Calculated properties

Compound & Space group & Case & Theory & Result \\
\hline
Ca1 K1 Nb2 O6 & Cmmm, orthorhombic & [010]–[001] shear strain: +1.5% & SevenNet-0 (machine-learned potential) & energy relative to the unstrained cell 0.541 meV/atom; shear stress 0.879 GPa \\
Li1 Nb1 Pt1 Zn1 & F$\bar{4}$3m, cubic & - & N12 & volume 14 Å³ per atom \\
N2 Sn1 Ti4 & Cmcm, orthorhombic & - & PET-OMAD-S (machine-learned potential) & shear modulus (Hill average) 91.87 GPa; Young's modulus (Hill average) 234.3 GPa; Poisson's ratio (Hill average) 0.275; longitudinal speed of sound in a polycrystal 6.918 km/s; transverse speed of sound in a polycrystal 3.853 km/s; elastic Debye temperature 543.8 K \\
As1 Ga5 In1 Sb5 & P3m1, trigonal & - & AM05 & volume 29 Å³ per atom \\